Within r2SCAN, an O atom (bonded to 2 Ga and 2 Zn; 2.78 Å from the defect) at interstitial H (charge -1; as H on metal; nearest metals Ga at 1.5 Å, Ga at 2.5 Å, Ga at 2.8 Å, Ga at 3.0 Å and Ga at 3.1 Å) in amorphous gallium-zinc oxide (2:1 Ga:Zn) (remark: not checked against measurements; a learned potential made the glass; usually not the lowest form at this charge; without the cell's charged background, about 0.2 eV higher per unit of positive charge; with the core hole its sign may differ) is found to have an initial-state O 1s core-level binding energy shift relative to the O average in the defect-free film of 0.24 eV and an initial-state chemical shift of the O 1s XPS binding energy from the same atom's defect-free value of -0.04 eV. hexagonal GaP (gallium phosphide) (space group P6₃mc, #186) (WZ, [0001] tension, other σij = 0) was studied in r2SCAN (remark: this method missed its lab check), where its ideal tensile strength (first maximum of the true stress) equals 16.4 GPa and its ratio of theoretical strength to Young's modulus (σth/E) equals 0.088. Within PBEsol ΔSCF on r2SCAN+rVV10 geometries, a C atom (bonded to 3 H and N) of intact adsorbed MeNH2 on clean C54-TiSi₂(001) (surface coverage 0.64 nm⁻²) (remark: not checked against measurements; the thin slab distorts; the surface is metastable, as it has a lower form) is found to have a core-level C 1s binding-energy shift (relative to C bonded to 3 H and N in gaseous MeNH2, after adding the adsorbate-free surface's work function) of -1.23 eV. the reaction Ir(MeCp)(cod)* → Ir(MeCp)* + cod* on Ir(211) precovered with 1.1 (MeCp) per nm² (1.82 nm² cell, cod: 1,5-cyclooctadiene) was studied in harmonic transition-state theory on RPBE//rev-vdW-DF2 (remark: an adsorbate's ring lies on the surface, and has nearly left its metal; DFT didn't follow the whole path; may be too fast, as any rise to the separated fragments isn't counted), where its log10 k_fwd (s⁻¹) at 200 °C equals 1.1, its log10 k_fwd (s⁻¹) at 300 °C equals 3.2 and its log10 k_fwd (s⁻¹) at 400 °C equals 4.7.